ZnSiN₂ [R3̄m, no. 166] (uniaxial strain ∥ [0001]: +1%) was studied in r²SCAN, where its mean transverse strain ε_trans equals -0.132 %.
Hf₄C₃N [Cmmm, no. 65] was studied in TM, where its volume equals 12.1 Å³/atom.
Within HSE06, Sr₂AlGeP [P2₁/m, no. 11] (remark: doubtful: it includes the strain energy of another functional's geometry) is found to have a formation energy of -0.82 eV/atom.
Within PBEsol, TaNiAl2 [P4/mmm] is found to have a ρ × λ (directional average) of 11.95 10⁻¹⁶ Ω m², an in-plane ρ_0 × λ (⊥ c) of 11.14 10⁻¹⁶ Ω m², a ρ_0λ along c of 13.99 10⁻¹⁶ Ω m², a Poisson's ratio (Hill) of 0.282, a polycrystalline longitudinal elastic wave velocity v_l of 5.731 km/s and an aggregate shear-wave velocity V_S of 3.159 km/s.
Within MACE-MPA-0 (machine-learned potential), Sr₂SnTe₃Se [Ama2, no. 40] is found to have a Voigt–Reuss–Hill shear modulus of 11.87 GPa, an aggregate Young's modulus Y (VRH) of 30.45 GPa, a Poisson's ratio (Hill) of 0.283, a polycrystalline longitudinal elastic wave velocity v_l of 2.823 km/s, an aggregate shear-wave velocity V_S of 1.553 km/s and a Debye temperature Θ_D from the average sound velocity of 155.4 K.
Within PET-MAD-S 1.6 (machine-learned potential), Ti₃TaIn₂ [P3̄m1, no. 164] is found to have a volume of 18.2 Å³/atom.
γ-TiAl [P4/mmm] was studied in LDA, where its volume equals 15.3 Å³/atom.
Within r2SCAN+SOC, NaCu₃SSe [P3m1, no. 156] is found to have a formation energy of -0.45 eV/atom.
ZrOHI [R3̄m, no. 166] (at p = 8 GPa) was studied in r2SCAN+D3(BJ), where its lattice parameter a equals 3.557 Å, its c equals 31.34 Å, its mass density equals 6.823 g/cm^3, its average nearest-neighbor distance ⟨d_NN⟩ equals 2.280 Å, its shortest bond length from H to its first coordination sphere equals 2.072 Å and its longest H–X distance (X = first-shell neighbor) equals 2.303 Å.
Within r2SCAN+D3(BJ), HfTi₂Te₆ [P3̄1m, no. 162] is found to have a volume of 28.3 Å³/atom.
K2HfTeO6 [Fm-3m] (+2.4% uniaxial strain along [001], other dimensions held) was studied in r2SCAN+D3(BJ) (remark: without LO-TO splitting), where its highest optical phonon frequency at Γ equals 833 cm-1.
Ba3Ti2S6 [I4/mmm] was studied in HSE06, where its largest local spin magnetic moment μ_spin equals 0.783 Bohr magnetons.
Within MACE-MPA-0 (machine-learned potential), ScTi₃Ag₄ [I4mm, no. 107] is found to have a lowest ω_opt(Γ) (< 0 if imaginary) of 66.82 cm-1.
ZrMo₃C₂N₂ [Pmmm, no. 47] was studied in LDA (remark: doubtful: it includes the strain energy of another functional's geometry), where its formation energy equals -0.57 eV/atom.
Within PBEsol, CsHgBiF₆ [P3, no. 143] is found to have a formation energy of -2.16 eV/atom.
Within PBEsol, VNb₅N₆ [R32, no. 155] is found to have a lowest ω_opt(Γ) (< 0 if imaginary) of 217.9 cm-1.